According to r2SCAN+rVV10, the reaction Sn (adatom) + In (top layer) → Sn (top layer) + In (adatom) (incorporation of an adatom) on clean InAs(110) (1.57 nm² cell) has a mean length of the Sn atom's bonds to the host (as an adatom) of 3.10 Å and a mean length of the Sn atom's bonds to the host (in the top layer) of 2.82 Å.